DFT results

4H-silicon carbide, beryllium substituting for carbon, 4H polytype, quasi-cubic (k) C site, charge +4, Be relaxed off the site, like an interstitial beside a vacancy, no free-carrier scattering, 1e20 defects/cm³, averaged over directions by PBEsol (partly with r²SCAN force constants) + T-matrix and Boltzmann transport (remark: the same calculation in r2SCAN missed its lab check on dopants that give free carriers; from a small supercell, whose images affect the defect strongly) -> lattice thermal conductivity at 300 K (with only the defect's mass change) 423 W/(m K)